Computed values

a-InGaZnO4 (cooling rate 270 K/ps), In atom (neighbours O at 2.01, 2.06, 2.14, 2.26, 2.36 and 2.51 Å; nearest metal Ga at 3.01 Å; 5.23 Å from the defect) at an O vacancy (charge +1; the missing O was bonded to 2 Ga and 1 Zn; nearest metals Ga at 1.8 Å, Ga at 2.0 Å, Zn at 2.5 Å, Zn at 3.1 Å and In at 3.3 Å) / LAK on r²SCAN geometries (remark: not checked against measurements; a learned potential made the glass; the isotropic part lacks core polarization; this form is never the stable one in HSE06) / isotropic ¹¹⁵In hyperfine coupling 32.0 MHz / principal ¹¹⁵In hyperfine value (smallest in size) 30.9 MHz / principal ¹¹⁵In hyperfine value (middle in size) 31.2 MHz / principal ¹¹⁵In hyperfine value (largest in size) 33.9 MHz